DFT results

- Ba3Pd2Ge4, (110) film, about 8 Å thick (on the ordered crystal's own axes): DFT (PBEsol) calculated bandgap 0.00 eV
- Rb2YScS4 in P-3m1: HSE06 hybrid DFT a-axis length 3.956 Å, c-axis lattice parameter 15.23 Å, crystal density 3.483 g/cm3, average nearest-neighbor distance 2.845 Å, smallest interatomic separation 2.652 Å
- Cd2SnS2Se in P3m1, (11-20) slab, 7.9 Å thick film: r2SCAN meta-GGA ionization potential 4.79 eV
- W2Mo2Si6GeC9 in R3m, middle dopant pair: r2SCAN meta-GGA a-axis length 6.254 Å, c-axis lattice parameter 42.63 Å, minimum distance between the two germanium atoms 4.617 Å
- AgCNS in Pnnm, Ge atom occupying a N lattice site (Ge_{N}), 1 in every 8 substituted: HSE06 hybrid DFT substitution energy E_sub 3.27 eV
- Sr2ZnAl3 in Cm: OFR2 (remark: doubtful: it includes the strain energy of another functional's geometry) formation energy from the elements -0.30 eV per atom
- Sr2Pt4Ga3Bi in C222, neutral antisite Bi on the Ga sublattice (Bi_{Ga}) (5-fold site), pure-element reservoirs, 30-atom supercell: r2SCAN+SOC (remark: doubtful: it includes the strain energy of another functional's geometry) formation energy E_f 1.18 eV
- TaRuCo2 in I4/mmm: MACE-MPA-0 (machine-learned potential) formation energy from the elements -0.15 eV per atom
- Ti2FeIr2PdZnGa in I212121: BLYP density of states within about 0.4 eV of the Fermi energy 0.385 states/eV per atom, spin polarization ratio near the Fermi energy 10.14 %, maximum atom-resolved spin moment 0.519 μB
- Zr2PtSi2 in C2/m, Ti atom occupying a Zr lattice site (Ti_{Zr}), 1 in every 14 substituted: DFT (PBEsol) (remark: doubtful: it relaxed to a cell whose proportions differ from the given one's by over 8%) substitution energy E_sub 0.70 eV
- Hf8C3N2 in C2/m: DFT (PBEsol) density of states within about 0.4 eV of the Fermi energy 0.377 states/eV per atom
- Au5Cu3 in P4/mmm, (110) slab, 6.0 Å thick film: HSE06 hybrid DFT (remark: doubtful: it includes the strain energy of another functional's geometry) E_surf 1.10 J m-2
- WTiO4 in I41md: r2SCAN meta-GGA a-axis length 6.711 Å, c-axis lattice parameter 5.791 Å, crystal density 7.532 g/cm3, average nearest-neighbor distance 1.959 Å, smallest interatomic separation 1.958 Å
- Cu2HgGeS2Se2 in Fmm2, (110) slab, 8.4 Å thick film: r2SCAN meta-GGA calculated bandgap 0.00 eV
- Sc6BSe5 in C2/m, S atom occupying a Se lattice site (S_{Se}) (site 3 of 3), 1 in every 15 substituted: r2SCAN meta-GGA density of states within about 0.4 eV of the Fermi energy 0.430 states/eV per atom
- tetragonal InTe, Zn atom occupying an In lattice site (Zn_{In}) (4-fold site), 1 in every 16 substituted: HSE06 hybrid DFT (remark: doubtful) substitution energy E_sub 0.27 eV
- KAuS3 in C2/c, Cs substituting for K, 1 in 6: HSE06 hybrid DFT calculated largest gap near EF 2.801 eV, calculated HOMO-LUMO energy gap ΔEHL 2.801 eV
- In3AlGa2N5As in Cm: PET-OMat-S (machine-learned potential) bulk modulus B0 110 GPa
- CoCuInBi in Pmn21: HSE06 hybrid DFT density of states within about 0.4 eV of the Fermi energy 0.380 states/eV per atom
- Zr4Co in Ibam, (110) slab, 10.9 Å thick film: GAM work function Φ 2.97 eV
- Rb4OBr2 in I4/mmm, (100) slab, 8.1 Å thick film: WC calculated bandgap 0.56 eV
- BaAgSbSe3 in P21/m, (010) slab, 10.6 Å thick film: BLYP (remark: doubtful: it includes the strain energy of another functional's geometry) E_surf 0.27 J m-2
- Hf2TaNbN2 in P4mm: SG4 calculated bandgap 0.00 eV
- V4Al5 in I4/mmm, (001) slab, 7.1 Å thick film: HSE06 hybrid DFT (remark: doubtful: it includes the strain energy of another functional's geometry) E_surf 1.82 J m-2
- L12 TiAl3 in Pm-3m, Ag atom occupying a Ti lattice site (Ag_{Ti}), 1 in every 8 substituted: HSE06 hybrid DFT density of states within about 0.4 eV of the Fermi energy 0.386 states/eV per atom
- CoPdSb2 in P-3m1, (10-10) slab, 10.3 Å thick film: DFT (PBEsol) density of states within about 0.2 eV of the Fermi energy 0.590 states/eV per atom
- Mg2VO4 in Fd-3m: DFT (PBEsol) magnetic moment 0.14 μB per atom
- Cr3Fe3GeAs2 in P-62m, (10-10) surface, 15.3 Å film: HISS (remark: doubtful: it includes the strain energy of another functional's geometry) E_surf -0.04 J m-2
- Sn5SSe4 in I4/mmm, (100) slab, 8.4 Å thick film: DFT (PBEsol) calculated bandgap 0.68 eV
- Ca2Au2PSb in P3m1: r2SCAN meta-GGA density of states within about 0.2 eV of the Fermi energy 0.073 states/eV per atom
- MgIn2Ga9 in P4/mmm, Pb atom occupying an In lattice site (Pb_{In}), 1 in every 8 substituted: HSE06 hybrid DFT (remark: doubtful: it includes the strain energy of another functional's geometry) substitution energy E_sub 0.21 eV
- NbSn in Cmcm: r2SCAN meta-GGA mean atomic volume 20.6 Å³ per atom